Simulation summary

* low quartz (SiO2), Ge-Al pair (Ge(Si)–Al(Si)), charge 0, spin 1/2, about C1 symmetry, nucleus: O with 1 Ge at 1.80 Å and 1 Al at 1.84 Å, with the most spin: HSE06 (remark: HSE06, which gave the structure, may spread the hole too far) N_p↑ − N_p↓ in the atom's PAW sphere 0.609 electrons
* o-HfO2 (No. 29), substitutional C impurity at the O site (C(O)), charge -1, spin 1/2, on the O site with 4 Hf at a mean 2.18 Å, about C1 symmetry, nucleus: O with 3 Hf at 2.09 to 2.12 Å, 4.26 Å from the atom with the most spin: HSE06 (remark: the electron may be partly the host's own) N_p↑ − N_p↓ in the atom's PAW sphere 0.013 electrons